{"formula": "near-interface Si dangling bond (Ge, O and Si back bonds) with extra Br in HfO₂/SiO₂/Si₀.₇₅Ge₀.₂₅(001) (Si₀.₇₅Ge₀.₂₅ strained to Si)", "case": "0.6 Å inside Si₀.₇₅Ge₀.₂₅ from interface 1, the top Si₀.₇₅Ge₀.₂₅ (001) surface capped by SiO₂", "xc": "DFT (r2SCAN)", "remark": "one site in one model; shallow levels aren't counted; a lower structure may be missing", "stable charge state q for EF anywhere in the Si₀.₇₅Ge₀.₂₅ band gap [e]": 0.00}
{"formula": "O vacancy near the interface of SiO₂ on Si-strained Si₀.₇₅Ge₀.₂₅(001)", "case": "2-coordinated site (all Si) in amorphous SiO₂, 1.8 Å away from interface 1", "xc": "DFT (r2SCAN)", "remark": "one site in one model; shallow levels aren't counted", "stable charge state q for EF anywhere in the Si₀.₇₅Ge₀.₂₅ band gap [e]": 0.00}